First-principles data

CoO2 (Pbcn) by DFT (r2SCAN) -> max. atomic moment 0.45 μB, saturation magnetization 0.46 T, magnitude of the spin polarisation of the Fermi-level density of states 100 %, energy gain of the FM state over the most stable alternative spin configuration 45 meV per magnetic atom
MgHf2N3 (Pnma) by DFT (r2SCAN) -> V/N 11.2 Å^3/atom
ordered Hf0.5Zr0.5O2 (P2/c) by hybrid DFT (HSE06) -> theoretical minimum direct energy gap 6.13 eV, theoretical band gap including spin-orbit coupling 6.12 eV
Sr5In2Se6 (R-3m), carriers: holes, per-atom: 0.05 by DFT (r2SCAN) -> r2SCAN superconducting transition temperature at a doping of 0.05 holes per atom 1.2 K, superconducting T_c from an anisotropic r2SCAN calculation at a hole concentration of 0.05 per atom 1.2 K, r2SCAN electron-phonon coupling constant λ at a doping of 0.05 holes per atom 0.51, Allen–Dynes log-average phonon frequency (0.05 holes/atom, r2SCAN) 8.2 meV
TlBi (Pm-3m) by r²SCAN+rVV10 -> density ρ 11.44 g/cc, energy above the convex hull of competing phases 126 meV atom⁻¹, cohesive energy per atom 2.35 eV atom⁻¹, total density of states (TDOS) at E_F 0.56 per eV per atom
LiTb2Ni6Al7Si2 (Cmmm) by DFT (r2SCAN) -> shear elastic modulus 80 GPa, Young's modulus of elasticity 198 GPa
Lu2Y2C3 (I213), temperature: 300 by DFT (r2SCAN) -> LTC in the direction of easiest heat flow at 300 K from the phonon Boltzmann equation at the r2SCAN level 3.24 W m-1 K-1, isotope-pure κ_ph at T = 300 K, averaged over directions (BTE, r2SCAN) 3.26 W m-1 K-1, r2SCAN BTE 4ph share of heat-carrying phonon scattering at T = 300 K 12.0 %, phonon MFP at 50% of cumulative κ_L at 300 K from the Boltzmann transport equation with r2SCAN 10.9 nm, lattice contribution to the thermal conductivity along a at 300 K (Boltzmann transport, r2SCAN functional) 3.24 W m-1 K-1, lattice thermal conductivity along the b axis at 300 K (BTE, r2SCAN) 3.24 W m-1 K-1
Li2Ca3N6 (P63/mcm) by DFT (r2SCAN) -> V/N 12.3 Å^3/atom
Ta4ZnGaC (F-43m) by DFT (r2SCAN) -> net magnetization 0.00 μB per atom
Ta3MnFe4Sb4 (P-43m) by DFT (r2SCAN) -> shear elastic modulus 89 GPa, Young's modulus of elasticity 223 GPa
α-tungsten monoboride (I41/amd) by DFT (PBEsol) -> shear elastic modulus 217 GPa, Young's modulus of elasticity 542 GPa; vs expt.: WB (β, orthorhombic Bf CrB-type, Cmcm): Young's modulus = 608 GPa
cadmium metavanadate (C2/m), temperature: 300 by DFT (r2SCAN) -> phonon thermal conductivity along the c axis at 300 K from r2SCAN Boltzmann transport calculations 3.11 W m-1 K-1
Al2Ta6O11 (P-3m1), temperature: 300 by DFT (r2SCAN) -> LTC in the direction of easiest heat flow at 300 K from the phonon Boltzmann equation at the r2SCAN level 28.15 W m-1 K-1, isotope-pure κ_ph at T = 300 K, averaged over directions (BTE, r2SCAN) 24.76 W m-1 K-1, r2SCAN BTE 4ph share of heat-carrying phonon scattering at T = 300 K 1.7 %, phonon MFP at 50% of cumulative κ_L at 300 K from the Boltzmann transport equation with r2SCAN 206.4 nm, lattice contribution to the thermal conductivity along a at 300 K (Boltzmann transport, r2SCAN functional) 28.15 W m-1 K-1, lattice thermal conductivity along the b axis at 300 K (BTE, r2SCAN) 28.15 W m-1 K-1
Lu6WO12 (R-3) by hybrid DFT (HSE06) -> theoretical minimum direct energy gap 4.59 eV, theoretical band gap including spin-orbit coupling 4.40 eV, density ρ 9.68 g/cc, energy above the convex hull of competing phases -8 meV atom⁻¹
MgGeWO6 (P42nm) by r²SCAN+U -> density ρ 6.72 g/cc, energy above the convex hull of competing phases 71 meV atom⁻¹
LiTi6C5O2 (R3m) by DFT (r2SCAN) -> r2SCAN resistivity of a square wire of width 8 nm at 300 K, including any spin-orbit correction 40.8 micro-ohm cm, r2SCAN Drude scattering time τ of electrons at 300 K, including any SOC correction 17.5 fs, Ziman resistivity ρ_e-ph at T = 77 K (r²SCAN plus SOC correction, if any) 1.57 micro-ohm cm, plasma frequency (r2SCAN, with any SOC correction) 2.78 eV, phonon-limited temperature coefficient of resistivity α (300 K) 0.516 % per K, ratio of worst-direction to best-direction resistivity in r2SCAN, after any SOC correction 628.01
Cs2InSe2I (I-4m2) by r²SCAN+rVV10 -> V/N 36.6 Å^3/atom
CuScS2 (Pnma) by r²SCANh -> static k value 16.5
Li2Cu5S5 (R-3m) by DFT (r2SCAN) -> bulk modulus K 65 GPa
GeSbSe (Pnna), temperature: 600, bands: hse06, carriers: electrons, doping: 19 by strained cells' levels (r²SCAN, without spin-orbit coupling) -> conduction-band deformation potential 1.1 eV
Y5Ru2Bi (I4/mcm) by r²SCAN+rVV10 -> V/N 25.4 Å^3/atom
Mg2BeB3CN (P3m1), (0001)-oriented surface by DFT (r2SCAN) -> γ_surf 0.86 J m-2
Cs2LiTaO4 (Pm-3n), (111)-oriented surface by DFT (r2SCAN) (remark: perhaps lowered by a distortion) -> γ_surf 0.15 J m-2
Sr2Zr7O16 (R-3) by DFT (r2SCAN) (remark: without LO-TO splitting) -> highest optical phonon frequency at Γ 774 cm⁻¹